Simulation summary

Task: estimate the GW (G₀W₀@r²SCAN) result for F12KLi3Ti2 (R-3c) (start: r²SCAN).
Answer: computed Eg 9.9 eV

Task: estimate the r2SCAN result for Mn22RuB6 (Cm).
Answer: computed Eg 0.0 eV

Q: What does GW (G₀W₀@HSE06) give for As5F12In3 (Cc) (start: HSE06)?
A: The computed Eg is 4.2 eV.

Task: estimate the r2SCAN result for Ag5Nb3 (P21/m).
Answer: computed Eg 0.0 eV

Q: What does r²SCAN+rVV10 give for ZrAs2Se5 (P-1)?
A: The computed Eg is 0.2 eV.

Q: What does r2SCAN give for orthorhombic BW?
A: The computed Eg is 0.0 eV.
Experiment gives BW (Cmcm) a band gap of 0 eV (β, orthorhombic Bf CrB-type, metallic, no gap).

Q: What does GW (G₀W₀@r²SCAN) give for F12K2Rb2SiTi (R-3m)?
A: The computed Eg is 10.0 eV.

Task: estimate the r²SCAN+U result for Al2Ti3O5 (P21/m).
Answer: computed Eg 0.5 eV

Task: estimate the HSE06 result for Cu2MnTe5W (C2).
Answer: computed Eg 0.0 eV

Q: What does HSE06 give for Ge2O6Te (P-31m)?
A: The computed Eg is 3.1 eV.

Task: estimate the r2SCAN result for CoCrGaMnN4 (Amm2).
Answer: computed Eg 0.0 eV

Q: What does r²SCAN+U give for Bi2FeO5 (Pmc21)?
A: The computed Eg is 0.0 eV.

Q: What does r2SCAN give for BaBiCuF7 (P2/c)?
A: The computed Eg is 1.7 eV.

Q: What does r2SCAN give for MnSnV6 (Pm-3)?
A: The computed Eg is 0.0 eV.

Task: estimate the HSE06 result for B5C2 (Cc).
Answer: computed Eg 3.1 eV

Q: What does HSE06 give for hexagonal perovskite Ba5O15Ta4?
A: The computed Eg is 4.6 eV.
In the lab, it shows a band gap of 4.06 eV (undoped).

Q: What does r2SCAN give for B2NZr2 (R-3m)?
A: The computed Eg is 0.0 eV.

Q: What does HSE06 with spin-orbit coupling give for Pt4Sb4Th3 (P-43m)?
A: The computed Eg is 0.9 eV.

Task: estimate the HSE06 result for AsP3Y5 (Cm).
Answer: computed Eg 0.0 eV

Q: What does HSE06 give for As2S2Te (Cm)?
A: The computed Eg is 0.9 eV.

Q: What does HSE06 give for B2Be3Si (P42/nmc)?
A: The computed Eg is 0.3 eV.

Q: What does HSE06 give for LiReO4 (F-43m)?
A: The computed Eg is 6.0 eV.

Task: estimate the HSE06 result for BiO4Pa (R-3m).
Answer: computed Eg 4.3 eV

Q: What does r2SCAN give for NW (P63mc)?
A: The computed Eg is 0.0 eV.